Simulation summary

Pb4CdS5 [I4/m] | N12-SX | calculated band gap Eg: 1.61 eV
TiNiAl [P63/mmc] | RPA@r2SCAN | formation energy per atom: -0.47 eV per atom
TaNb2AsSb2 [Imm2] | DFT (PBEsol) | isotropic shear modulus μ (Hill approximation): 66.39 GPa | Hill-averaged Young's modulus: 173.8 GPa | Poisson's ratio from the Hill-averaged bulk and shear moduli: 0.309 | longitudinal sound velocity vl (polycrystalline): 4.979 km/s | polycrystalline transverse sound velocity: 2.618 km/s | Debye temperature ΘD from the average sound velocity: 323.4 K
La2Zn3InAl4 [Amm2] | r2SCAN meta-GGA (remark: without LO-TO splitting) | highest phonon wavenumber at q = 0 (without LO–TO splitting): 285 1/cm
V3Ta2NbC6 [P-3m1] | DFT (PBEsol) | DOS within ~0.4 eV of EF: 0.426 states/eV per atom | isotropic shear modulus μ (Hill approximation): 226.3 GPa | Hill-averaged Young's modulus: 550.6 GPa | c11: 610.7 GPa | c12: 172.4 GPa | c13: 191.0 GPa
Cs2TeO4 [I4/mmm], on the lattice of Rb2TeO4 | PBEsol0 | calculated band gap Eg: 3.63 eV
Cu2TiP2 [P-3m1] | DFT-LDA | formation energy per atom: -0.59 eV per atom
Nb2B3 [Imm2], on the lattice of W2B3 | r2SCAN meta-GGA | DOS within ~0.2 eV of EF: 0.406 states/eV per atom | direction-averaged ωp: 4.660 eV | orientationally averaged ρλ figure of merit: 10.14 10⁻¹⁶ Ω m²